{"compound": "gas-phase dissociative electron attachment e⁻ + BF3(SMe2) → BF2(SMe2)⁻ (as loosely held pieces) + F", "method": "PBE0-D3(BJ)//ωB97X-D3(BJ)", "remark": "not checked against measurements", "reaction threshold energy from thermochemistry at 0 K [eV]": 6.29}
{"compound": "amorphous multicomponent oxide with In, Ga and Zn cations in a mole ratio of 2:2:1", "system": "In atom (bonded to 5 O at 2.04 to 2.30 Å), no defects, quench #5", "method": "r2SCAN with semicore states", "remark": "such values missed their lab check, which had only other elements; a learned potential made the glass", "¹¹⁵In quadrupolar coupling constant C_Q [MHz]": -147}
{"compound": "GaAs(110), with one OH on each top Ga and one H on each top As", "system": "reaction O-H* + MoO2Cl2 → O-MoO2Cl* + HCl (first ligand exchange), 1.35 nm² cell", "method": "r2SCAN+rVV10", "length of the newly formed Mo-O bond in the product [Å]": 1.84}
{"compound": "gaseous Ir(dmae)2", "system": "name: bis(2-dimethylaminoethoxo)iridium", "method": "ωB97M-V//ωB97X-D3(BJ)", "remark": "not checked against measurements; more diffuse functions might bind the anion more; the ion is at best metastable", "adiabatic electron affinity (EA_a) [eV]": -0.13, "vertical detachment energy (VDE) of the anion [eV]": 0.11}
{"compound": "copper dialuminide", "space_group": "I4/mcm, #140", "system": "Al randomly substituted for Cu, 2.9 defects per 100 lattice sites, i.e. 9% of the Cu sublattice", "method": "r2SCAN on PBEsol geometries", "DOS at EF [states/(eV atom)]": 0.30}
{"compound": "clean (100) surface of MgO", "system": "Cl atom (bonded to Mg of the surface; accepting an H bond from O) of reacted HCl (split into Cl (on Mg) and H (on O)), adsorption density 0.71 nm⁻²", "method": "r2SCAN ΔSCF on r2SCAN+rVV10 geometries", "remark": "its lab check passed, but had no case like this; other products may be lower", "EB(Cl 2p3/2) (adsorbate-free surface E_vac = 0, calibrated to one experimental line) [eV]": 202.05}
{"compound": "beta-Ga2O3", "system": "Tc on Ga's site, on the Ga site with 6 O neighbours at a mean 2.00 Å, net spin 2 μB at charge +2 and 3 μB at charge +1", "method": "HISS", "remark": "such values missed their lab check", "classical (Franck-Condon) emission energy for radiative electron capture at charge +2 [eV]": 3.17, "vertical absorption energy for exciting an electron from the defect at charge +1 to the conduction band [eV]": 5.33}
{"compound": "formation of [Y(C4H4O6)(H2O)5]⁺ from [Y(H2O)8]³⁺ and C4H4O6²⁻ in aqueous solution with release of 3 H2O", "system": "ligand, in any protonation state: L-tartrate", "method": "ωB97M-V/SMD//B3LYP-D4 with 12 explicit outer waters", "remark": "this method missed its lab check; the method's mean absolute error on like measurements is 1.8 log units", "base-10 logarithm of the binding constant K at 25 °C": 8.7, "standard Gibbs free energy of reaction at 25 °C [kJ mol⁻¹]": -49.8}